optB88-vdW//rev-vdW-DF2 predicts that the reaction Ir(acac)(CO)2* → Ir(CH3C(O)CC(CH3)O)(CO)2* + H* on Ir(111) precovered with 5.6 CO per nm² (1.61 nm² cell, acac: acetylacetonate) (remark: the same calculation in rev-vdW-DF2 missed its lab check on clean surfaces' barriers) has a barrier height from the adsorbed reactant to the transition state of 1.34 eV, a reverse barrier referenced to the products adsorbed separately of 1.62 eV and an apparent activation energy relative to the gas-phase reactant of -0.82 eV.
HSE06-D3//r2SCAN+rVV10 predicts that adsorption structure of SiH2I2 on bare, non-hydroxylated m-ZrO2(-111) (coverage 0.75 per nm², reacted: split into SiH2I (on O and Zr) and I (on Zr), 1 I-Si bond opened) (remark: not checked against measurements; other products may be lower) has a reactive adsorption energy relative to the gas-phase molecule (negative = exothermic) of -3.27 eV.